With optB88-vdW, we obtain for SrCuBiSe3 (P21/m) (remark: doubtful) a hole mass (harmonic mean over directions) of 1.222 m_e.
With HSE06, we obtain for ordered Cs0.5Rb0.5HCl2 (I422) an energy of formation of -1.34 eV per atom.
Calculations on a V_H^{×} center (6-fold site) in Rb5H3Cl2 (C2/m) (30-atom cell) with r2SCAN yield a theoretical widest gap near the Fermi level of 2.164 eV and a theoretical gap between filled and empty levels of 1.042 eV.
With SevenNet-l3i5 (machine-learned potential), we obtain for a neutral O vacancy (next to 1 Zr) in La6ZrO12 (R-3) (38-atom cell, from the pure elements) a defect formation energy of -0.67 eV.